transition-state theory on r2SCAN+rVV10 gives the reaction MoO2(acac)2 → MoO(acac)2* + O* (MoO2(acac)2 = bis(acetylacetonato)dioxomolybdenum) at a full inhibitor layer of butanethiol (bound by BuSH → C4H9S* + ½ H2; 5.9 per nm²) on clean Mo(110) (in-plane cell area 1.54 nm², pressure of the gas 10 Pa) (remark: not checked against measurements; from a constrained structure, not a true saddle; the final products' energy is unknown; with estimated vibrations) a log10 of the site-normalized net reaction rate in s⁻¹ at 150 °C, with competing channels neglected of -63.3, a log10 of the site-normalized net reaction rate in s⁻¹ at 250 °C, with competing channels neglected of -52.2 and a log10 of the site-normalized net reaction rate in s⁻¹ at 350 °C, with competing channels neglected of -44.7. scalar-relativistic r2SCAN predicts that a pair of neutral He and Mg atoms in vacuum (lowest electronic state found, unrestricted calculation) has a N↑ − N↓ at 2 Å separation of 0.00, a N↑ − N↓ at 2.2 Å separation of 0.00, a N↑ − N↓ at 2.4 Å separation of 0.00, a N↑ − N↓ at 2.6 Å separation of 0.00, a N↑ − N↓ at 2.8 Å separation of 0.00 and a N↑ − N↓ at 3 Å separation of 0.00. harmonic transition-state theory on optB88-vdW//rev-vdW-DF2 gives the reaction PhEt* → cyclo[C(CH2CH2)CHCHCHCHCH]* + H* on Ru(10-15) (PhEt: ethylbenzene) (remark: the same calculation in rev-vdW-DF2 missed its lab check on barriers) a lg(k_fwd/s⁻¹) at 200 °C of 8.7, a lg(k_fwd/s⁻¹) at 300 °C of 9.4, a lg(k_fwd/s⁻¹) at 400 °C of 9.8, a log10 k_b (s⁻¹ per site, unit coverages) at 300 °C of 6.1 and a log10 of the reaction probability per incident gas molecule at 300 °C of 0.0. r2SCAN+rVV10 gives cerium-doped tetragonal-phase Hf0.5Zr0.5O2 (P42/nmc), doping level 6.25% of cation sites (in-plane cell vectors of the polar phase's (111) plane scaled by +3% biaxial strain, own orientation of lowest energy, one special quasi-random Hf15Zr15Ce2O64 cell) (remark: the tetragonal cell is distorted, and is tetragonal only on average) a cell volume per cation of 34.63 Å^3 and an average in-plane stress (positive = tensile, negative = compressive) of 4.8 GPa. PBE0-D3(BJ)//ωB97X-D3(BJ) gives the gas-phase dissociative ionization e⁻ + CH2FI → CHFI + H⁺ + 2 e⁻ a minimum energy thermochemically required for the reaction at 0 K of 17.67 eV. LAK + Boltzmann transport with a constant mean free path predicts that skutterudite Os4LaAs12 (r2SCAN-optimized geometry) (remark: the same calculation in r2SCAN missed its lab check) has an ordinary low-field Hall coefficient R_H at 295 K (negative for electrons) of 18.2 ×10⁻¹⁰ m³/C. RPBE//rev-vdW-DF2 gives the elementary step AlCl3F* + * → AlCl3* + F* on Al3Ti(110) with Al termination an activation barrier relative to the adsorbed reactant of 0.17 eV. PBEsol predicts that Bi segregated to a substitutional site at the Σ5 (210)[001] STGB in fcc Al (GB coverage of one Bi atom per 0.18 nm², uniaxial strain along the GB normal at 0 K with no lateral strain, 32-site bicrystal supercell, shortest dimension 4.0 Å, 15 Å between GBs, zero strain at the solute-free bicrystal length, positive in tension) (remark: not fully relaxed; a rearranged structure's, as it has already given way in part) has a normal stress under 21% tensile strain of 3.9 GPa. r2SCAN on r2SCAN+rVV10 geometries gives a surface O atom (bonded to 3 Al; 0.7 Å below the surface's top heavy atom) of bare amorphous Al2O3 (remark: one small patch, and a learned potential made the glass) a ground-state Bader charge of O of -1.64 e and a Bader charge on O in the core-hole state, including the charge of the hole of -0.92 e. r2SCAN gives an O atom (bonded to 3 In; 2.72 Å from the defect) at an O vacancy (charge +2; the missing O was bonded to 2 In and 1 Zn; nearest metals In at 2.3 Å, In at 2.4 Å, Zn at 2.8 Å, In at 2.8 Å and In at 3.1 Å) in amorphous oxide with a metal composition of In:Ga:Zn = 2:1:2 (remark: such values missed their lab check; a learned potential made the glass) a ¹⁷O quadrupolar coupling constant C_Q of 5.88 MHz and a quadrupolar asymmetry parameter η_Q of 0.36. a collision-limit estimate on CCSD(T)//PBE0-D3(BJ) predicts that the gas-phase reaction La(tBu)Cl2 → LaCl2 + tBu (remark: not checked against measurements) has a log10(k∞,max/s⁻¹) at 200 °C of -8.4, a log10(k∞,max/s⁻¹) at 300 °C of -3.6 and a log10(k∞,max/s⁻¹) at 400 °C of -0.2. ωB97M-V/SMD//B3LYP-D4 gives TS2 (aqueous Ge–Si cleavage by OH⁻, Ge(OH)2F-SiH3 cluster model of SiGe) (3 further explicit waters, etchant at 1 mol/L, associative path; at this point: Ge-Si breaks and H transfer) a Ge-Si Wiberg bond order (bond to the leaving group) of 0.09, an intrinsic atomic orbital (IAO) charge on the Ge center of 1.80 e and a leaving-silicon IAO charge of -0.27 e. r2SCAN+rVV10 gives rutile TiO2 ((001) film strained 25% of the way to the lattice of MoO2, space group I212121) (remark: not checked against measurements; its symmetry isn't settled) an energy of the strained cell relative to the stress-free cell of 14.8 meV per formula unit, a mean of the two in-plane principal stresses (tension taken as positive) of 4.8 GPa and an imposed biaxial strain (positive values are tensile) of 1.44 %. r2SCAN-D4//ωB97X-D3(BJ) predicts that the gas-phase dissociative electron attachment e⁻ + CH2C≡CH → CH2C⁻ + CH (parent molecule: propargyl radical) (remark: not checked against measurements) has a minimum energy thermochemically required for the reaction at 0 K of 6.48 eV. ωB97M-V/SMD//B3LYP-D4 with no outer waters predicts that the formation of the neutral complex [Pd(C2O4)(H2O)2] from [Pd(H2O)4]²⁺ and C2O4²⁻ with release of 2 H2O in aqueous solution (ligand, in any protonation state: oxalate) (remark: this method missed its lab check; the method's mean absolute error on like measurements is 8.1 log units) has a lg K for complex formation at 25 °C of 24.5 and a ΔG° of reaction at 25 °C of -140.0 kJ mol⁻¹. RPBE//rev-vdW-DF2 gives the reaction Ti(N(CH3)2)2N* + H* → Ti(N(CH3)2)N* + HN(CH3)2* on N/Ti-terminated TiN(100) (remark: the saddle is only one stage's, and another may be higher; DFT didn't follow the whole path) an activation barrier with respect to the separately adsorbed reactants of 1.17 eV.